compound & system & method & remark & wall energy [mJ/m²] & barrier for the whole wall to move one step [mJ/m²] & field that removes the barrier for the whole wall to move at 0 K [MV/cm] & change in polarization across the wall [μC/cm²] & expansion across the wall [pm] & largest Bloch-like polar displacement in the wall [Å] \\
\hline
(11-20)-oriented 180° wall in LiNbO$_3$ (R3c) & the Y wall, at -1% biaxial strain across the polar axis & r2SCAN+rVV10 & not checked against measurements & 180.8 & 43.1 & 5.3 & 169.8 & -2 & 0.03 \\